Computed values

cubic C<sub>4</sub>H<sub>12</sub>Br<sub>4</sub>FeP (F-43m) (+1% biaxial strain in the (001) plane) was studied in HSE06+D3, where its net magnetization equals 0.23 μB per atom.
tetragonal FeMoS<sub>4</sub>Cl (P4/nmm) was studied in r²SCAN+rVV10, where its minimum optical phonon frequency ω<sub>min</sub> at the Γ point (imaginary modes negative) equals -114.8 cm-1.
Within PBEsol, FeSi (Pm-3m) (-1% uniaxial strain along [001]) is found to have a mean density of states in a window of roughly ±0.2 eV centred on E<sub>F</sub> of 0.351 states/eV per atom, a total energy per atom referenced to zero strain of 1.375 meV per atom and a uniaxial stress (tension positive) of -4.265 GPa.
HfNbMo2S8 (P-6m2) was studied in HSE06+D3(BJ), where its mean density of states in a window of roughly ±0.4 eV centred on E<sub>F</sub> equals 0.207 states/eV per atom.
orthorhombic Au<sub>2</sub>GaSn<sub>2</sub> (Cmc2<sub>1</sub>) (+1.2% uniaxial strain along [010]) was studied in PBEsol, where its volume per atom equals 23.7 Å3/atom.
Within rev-vdW-DF2, SnPTe3 (P21/m) is found to have a theoretical band-gap energy of 0.00 eV.
Within MACE-MPA-0 (machine-learned potential), monoclinic LaCu<sub>2</sub>BiS<sub>4</sub> (P2/m) is found to have a volume per atom of 21.5 Å3/atom.
La4NiO8 (Cmmm) was studied in LAK, where its theoretical smallest valence-to-conduction band gap at the same k-point equals 1.122 eV.
tetragonal Ti<sub>5</sub>CuNi<sub>2</sub> (P4/mmm) was studied in r2SCAN, where its mean density of states in a window of roughly ±0.4 eV centred on E<sub>F</sub> equals 1.468 states/eV per atom and its energy relative to the ordered I4/mmm structure equals -0.683 meV per atom.
orthorhombic Ba<sub>3</sub>SiAlSn<sub>2</sub> (Imm2) was studied in r2SCAN, where its formation energy equals -0.64 eV/atom.
Within PET-OMat-S (machine-learned potential), monoclinic Ta<sub>2</sub>Pd<sub>4</sub>Au<sub>3</sub> (C2/m) is found to have a minimum optical phonon frequency ω<sub>min</sub> at the Γ point (imaginary modes negative) of 73.98 cm-1.
Within CAM-B3LYP, hexagonal K<sub>2</sub>ScInO<sub>4</sub> (P-6m2) is found to have a theoretical band-gap energy of 7.05 eV.